With r²SCAN, we obtain for Al$_2$LiN$_4$Ta (No. 31) a net magnetic moment μ of 0.00 Bohr magnetons per atom. With r²SCAN, we obtain for AsP (No. 156) a net magnetic moment μ of 0.00 Bohr magnetons per atom.